Simulation summary

Nb$_{2}$O$_{5}$ with an amorphous structure, reaction Nb-O + H2 → Nb-H + H-O of one molecule with one Nb-O bond, at one typical 1.86 Å bond of the attacked NbO6 unit, leaving O shared by 2 Nb with a bond angle of 145°, product-state values; r2SCAN+rVV10 (remark: a learned potential made the glass; other bonds change too; reducing the cations instead may be far more favourable; the attacked bond doesn't fully break); Bader atomic charge Q of the attacked niobium centre: 2.75 e; Bader charge q(O) of the leaving atom: -1.28 e; net Bader charge on the reacting molecule's attacking H: -0.38 e; Bader charge q(H) of the transferred atom: 0.65 e